Computed values

Compound; Space group; System; expt.; Functional; Result
anatase TiO2; I41/amd; -; formation enthalpy -939.7 kJ/mol (anatase, 298 K); r2SCAN+U; formation energy -3.30 eV per atom
hexagonal Sc2Al; P63/mmc; -; -; r2SCAN+rVV10; formation energy -0.38 eV per atom
cubic ZrCu4Ag; F-43m; (2 1 0)-oriented surface; -; r2SCAN+rVV10; surface energy 2.22 J/m²
hexagonal Co2Ta9S6; P-62m; -; -; r2SCAN+rVV10; formation energy -0.83 eV per atom
orthorhombic Y2Sc3Pd4Si6; Immm; interstitial H (H_{i}); -; DFT (r2SCAN); "binding energy of one added H atom -0.08 eV; volume that one added H atom takes up 0.6 Å³; change of the cell's net moment with one H atom added 0.00 μB"
tetragonal Hf2Al; I4/mcm; (1 0 1)-oriented surface; -; DFT (r2SCAN); surface energy 1.97 J/m²
Cu8Sn3WSe4S8; Cm; -; -; DFT (r2SCAN); net magnetic moment 0.00 μB per atom
tetragonal CaLa2Bi2; I4/mmm; -; -; r2SCAN+rVV10; calculated band gap 0.00 eV
monoclinic BaSiO3; C2/c; -; -; hybrid DFT (HSE06); calculated least direct gap 6.30 eV
orthorhombic CsSCN; Pnma; -; -; DFT (r2SCAN); "shear modulus 5 GPa; Young's modulus 13 GPa"
tetragonal AgCuHgSiSe4; I-4; -; -; r2SCAN+rVV10; "density 6.27 g/cm³; energy above competing phases 14 meV/atom; cohesive energy 3.26 eV/atom"
tetragonal CuCd2GaSe4; I-42m; interstitial Cl (Cl_{i}); -; r2SCAN+rVV10, against HSE06's band edges; "defect's donor level, below the conduction-band bottom 0.96 eV; defect's acceptor level, above the valence-band top 1.29 eV; defect's deepest level, from the nearer band edge 0.40 eV"
thortveitite-type Sc2Ge2O7; -; -; -; hybrid DFT (HSE06); calculated band gap 6.38 eV
cubic Fe3Si; Fm-3m; -; formation enthalpy -93.8 kJ/mol (298 K); OFR2; formation energy -0.29 eV per atom
orthorhombic V9Mo; Cmmm; -; -; DFT (r2SCAN); volume 13.5 Å³ per atom
triclinic Rb3NaNb4(PO4)8; P1; treated as non-magnetic; -; hybrid DFT (HSE06); calculated band gap 4.43 eV